Computed values

We ran rev-vdW-DF2//r2SCAN+rVV10 on the reaction O-H* + AlMe2Cl → O-AlMeCl* + CH4 (first ligand exchange) on α-cristobalite SiO₂(101) surface with a single-silanol density of 4.9 nm⁻² (1.63 nm² cell) (remark: r2SCAN+rVV10 missed its lab check on barriers) and found that its activation barrier (from the adsorbed state) is 0.65 eV, its transition-state energy (relative to the separated reactants) is -0.63 eV and its reverse barrier (from the adsorbed products) is 2.13 eV.